DFT-HSE06 predicts that an As monovacancy next to a Si-on-Ga substitution (V_As–Si_Ga) in zinc blende gallium arsenide (F-43m, #216) (charge +1, spin 1/2, about Cs symmetry, nucleus: As with 4 Ga at 2.45 to 2.46 Å, 6.18 Å from the atom with the most spin, mean of 2 alike) (remark: this charge is never the stable one; the isotropic part lacks core polarization; in a test radical the isotropic part was over 25% off the all-electron value) has an isotropic ⁷⁵As hyperfine coupling a of 27.2 MHz and an axial ⁷⁵As hyperfine coupling b (A∥ = a + 2b) of 5.62 MHz.